[r2SCAN+rVV10] TiMoP2 (#187): formation energy = -0.97 eV/atom
[DFT-r2SCAN] Hf3Pb (Pm-3m): formation energy = -0.06 eV/atom
[DFT-PBE] LaBiCu2S4 (#7): formation energy = -0.85 eV/atom
[r2SCAN+rVV10] K2Be2GeSe (#44): formation energy = -0.39 eV/atom
[DFT-PBE] arsenopyrite-type RhSb2: formation energy = -0.45 eV/atom
[DFT-PBE] double perovskite Ba2ScTaO6 (Fm-3m): formation energy = -3.19 eV/atom
[DFT-r2SCAN] CsNaCu2Se2 (P-3m1): formation energy = -0.76 eV/atom
[DFT-PBE] fluorite-type MnF2: formation energy = -2.26 eV/atom [measured: MnF2 (P42/mnm): formation enthalpy -190 kcal/mol (298 K)]
[r2SCAN+U+rVV10] CaFeO2 (P-421m): formation energy = -2.36 eV/atom
[DFT-PBE] TbCoH3 (#221): formation energy = -0.43 eV/atom
[DFT-r2SCAN] Mn6PtAu2 (#71): formation energy = -0.41 eV/atom
[DFT-PBE] Sc3Te (#221): formation energy = -0.40 eV/atom
[DFT-HSE06] Na4P2S6 (#12): formation energy = -0.94 eV/atom
[DFT-r2SCAN] BaGd2PtO5 (#127): formation energy = -2.90 eV/atom
[r2SCAN+rVV10] Li2Pt(OH)6 (#147): formation energy = -1.18 eV/atom
[DFT-r2SCAN] K6TiTe4 (#137): formation energy = -1.06 eV/atom